amorphous In-Zn oxide (In:Zn = 1:3), 18 In atoms, defect-free, quenched sample 7 by r2SCAN (remark: such values missed their lab check, which had only other elements; a learned potential made the glass) → average absolute nuclear quadrupole coupling constant C_Q of ¹¹⁵In across all sites 183 MHz, mean abs(C_Q) of ¹¹⁵In (10 sites, In–O CN = 5) 186 MHz, mean abs(C_Q) of ¹¹⁵In (7 sites, In–O CN = 6) 179 MHz